Q: What does rVV10 give for a sheet of tetragonal HfTaSe in P4/nmm (3 layers)?
A: The electronic DOS in a window of about ±0.2 eV centered on the Fermi energy is 0.649 states/eV per atom.

Q: What does r2SCAN give for the (110) surface of Ag2BiSbSe4 in Imma (5.7 Å film)?
A: The surface energy per unit area is 0.18 J/m^2.